r2SCAN+rVV10 with HSE06 band edges run on Cr2AlC(10-10) (P6_3/mmc) on top of RbTmO2(10-14) (R-3m) (remark: this method failed a lab check: a barrier's change between two metals on one substrate; 4f levels left out) finished: Ec − EF at the interface = 1.76 eV, EF − Ev at the interface = 3.36 eV
r2SCAN run on PbBi (#187) finished: formation enthalpy = 0.09 eV/atom
r2SCAN+rVV10 run on Fm-3m Al(111) on P2/c InTaO4(110) finished: shortest distance across the interface = 1.86 Å, dipole potential step across the interface = 0.692 eV
r2SCAN+rVV10 with HSE06 band edges run on RbNdS2(0001) (R-3m) grown on MgI2(0001) (P-3m1) (remark: 4f levels left out) finished: valence band offset Ev(film) − Ev(substrate) = 3.75 eV, conduction band offset Ec(film) − Ec(substrate) = 2.69 eV
r2SCAN+rVV10 run on Cs2PtCl6(111) (Fm-3m)/PbF2(111) (Fm-3m) finished: W_sep = 0.301 J m⁻², shortest distance across the interface = 2.81 Å, dipole potential step across the interface = -0.446 eV
r2SCAN+rVV10 run on Fm-3m Pd(110) on Pbcn W2C(101) finished: W_sep = 4.85 J m⁻², shortest distance across the interface = 2.19 Å, CPD = 0.613 eV
r2SCAN+rVV10 run on Nb(111) (Im-3m)/SrIn2P2(0001) (P6_3/mmc) finished: shortest distance across the interface = 2.77 Å, dipole potential step across the interface = -0.286 eV
r2SCAN+rVV10 with HSE06 band edges run on NiGe(001) (Pnma) on top of Al2O3(01-12) (R-3c) (remark: this method failed a lab check: a barrier's change between two metals on one substrate) finished: Ec − EF at the interface = 3.72 eV, EF − Ev at the interface = 4.47 eV
r2SCAN+rVV10 run on Sc5Si3(10-10) (P6_3/mcm)/La2O2Se(01-11) (P-3m1) finished: shortest distance across the interface = 2.12 Å, dipole potential step across the interface = 0.727 eV
r2SCAN with HSE06 band edges run on Ru2Si/InP(100) interface (remark: this method failed a lab check: a barrier's change between two contacts on one III–V crystal; this method failed a lab check: a barrier's change between two nitrides or other such compounds on Si or Ge) finished: Ec − EF at the interface = 0.393 eV, EF − Ev at the interface = 0.943 eV
HSE06 with spin–orbit coupling run on Hg0.125Zn0.8125Mg0.0625Te/In0.125Al0.125Ga0.75Sb heterojunction, coherently strained to (110)-oriented GaSb finished: valence band offset Ev(first layer) − Ev(second layer) = -0.675 eV, computed energy gap of the first layer = 1.62 eV, computed energy gap of the second layer = 0.645 eV
r2SCAN+rVV10 run on film of Nb(110) on YOF(0001) (rhombohedral oxyfluoride structure) finished: equilibrium interface separation deq = 2.32 Å
r2SCAN with HSE06 band edges run on a-ZrO2 with a HfSi3 metal gate (remark: a learned potential made the glass; doubtful) finished: EF − Ev at the interface = 3.98 eV
r2SCAN+rVV10 run on P63/mmc Nb2AlC(10-10) on P4/mcc NbTe4(110) finished: W_sep = 1.19 J m⁻², shortest distance across the interface = 2.61 Å, CPD = 0.171 eV
r2SCAN+rVV10 run on Fm-3m TiN(100) on R3m InSe(0001) finished: shortest distance across the interface = 3.03 Å, dipole potential step across the interface = -1.33 eV
r2SCAN+rVV10 run on NbIr3(110) (Pm-3m)/Ca3SiO(100) (Pnma) finished: shortest distance across the interface = 2.35 Å, dipole potential step across the interface = 2.94 eV
r2SCAN+rVV10 run on P4/nmm Ba2OTe(001) on F-43m SiC(100) finished: shortest distance across the interface = 2.55 Å, dipole potential step across the interface = -2.48 eV
r2SCAN+rVV10 run on Ca(111) (Fm-3m)/InSe(0001) (P-6m2) finished: shortest distance across the interface = 2.82 Å, dipole potential step across the interface = -2.50 eV
HSE06 with spin–orbit coupling run on Ge0.65625Si0.34375/Ge heterojunction, coherently strained to (001)-oriented Ge finished: conduction band offset Ec(second layer) − Ec(first layer) = 0.179 eV, valence band offset Ev(first layer) − Ev(second layer) = -0.201 eV, computed energy gap of the first layer = 0.737 eV, computed energy gap of the second layer = 0.716 eV
r2SCAN+rVV10 run on I4/mmm Ca4P2O(110) on C2/c GdNbO4(22-1), fit 2 finished: W_sep = 0.730 J m⁻², shortest distance across the interface = 2.28 Å, dipole potential step across the interface = -1.09 eV
r2SCAN run on amorphous SiO2/HfO2 stack with an oxide layer whose cations are 75% aluminum and 25% magnesium (remark: a learned potential made the glass) finished: Vth shift = 0.029 V, thickness added by the inserted layer = 1.82 Å, per-cation energy referenced to the corresponding crystalline oxide = 0.307 eV
r2SCAN+rVV10 with HSE06 band edges run on ZnS(0001)A (P6_3mc) [4H polytype] grown on BaTe3(100) (P-42_1m) finished: valence band offset Ev(film) − Ev(substrate) = -0.736 eV, conduction band offset Ec(film) − Ec(substrate) = 1.32 eV
r2SCAN+rVV10 run on Pd(110)–monolayer MoSi2N4 interface finished: unrelaxed separation energy per unit area = 0.748 J m⁻², interfacial separation d_int = 2.35 Å, work function Φ of the contact = 4.91 eV, vacuum level shift on adding the 2D layer = -0.971 eV
r2SCAN+rVV10 run on MoO3(100) (Pnma)/TiO2(112) (I4_1/amd) finished: W_sep = 0.523 J m⁻², shortest distance across the interface = 2.35 Å, dipole potential step across the interface = -1.07 eV
an estimate of the branch point (r2SCAN+rVV10) run on chalcopyrite GaAlAs2 (I-42d) finished: branch-point energy relative to the valence band maximum = 0.53 eV
r2SCAN+rVV10 with HSE06 band edges run on Fm-3m ZrO2(111) on Cmcm InI(001) finished: valence band offset Ev(film) − Ev(substrate) = -3.06 eV, conduction band offset Ec(film) − Ec(substrate) = 0.517 eV
HSE06 with spin–orbit coupling run on Ga0.5In0.5P/In0.1875Al0.25Ga0.5625P heterojunction, coherently strained to (001)-oriented GaAs finished: conduction band offset Ec(second layer) − Ec(first layer) = -0.0337 eV, valence band offset Ev(first layer) − Ev(second layer) = 0.0313 eV, computed energy gap of the first layer = 1.94 eV, computed energy gap of the second layer = 1.94 eV
r2SCAN+rVV10 run on Fe(100) (Im-3m)/CaZrO3(010) (Pnma) finished: shortest distance across the interface = 1.93 Å, dipole potential step across the interface = 0.742 eV
r2SCAN+rVV10 run on SnS(100) (Pnma)/Bi2Se3(0001) (R-3m) finished: W_sep = 0.295 J m⁻², shortest distance across the interface = 3.32 Å, dipole potential step across the interface = -0.115 eV
r2SCAN+rVV10 with HSE06 band edges run on P-3m1 La2O3(01-11) on P63/mmc MoTe2(0001), fit 2 finished: valence band offset Ev(film) − Ev(substrate) = -1.02 eV, conduction band offset Ec(film) − Ec(substrate) = 3.05 eV
r2SCAN+rVV10 run on Bi2Te3(0001) (R-3m)/Ga2O3(0001) (R-3c) finished: W_sep = 0.404 J m⁻², shortest distance across the interface = 2.77 Å, dipole potential step across the interface = -0.651 eV
r2SCAN+rVV10 run on Im-3m Na(100) on I-4 Cu2ZnGeTe4(001) (remark: this method failed a lab check: work of separation) finished: W_sep = 1.61 J m⁻²